First-principles data

1. WMoS4, sheet, +6% uniaxial strain in its plane, at right angles to a shortest lattice vector: PBEsol transverse strain in the plane -1.119 %
2. Cs2GeI6 (Fm-3m, No. 225): MACE-MPA-0+D3(BJ) (machine-learned potential) volume 41.5 Å³/atom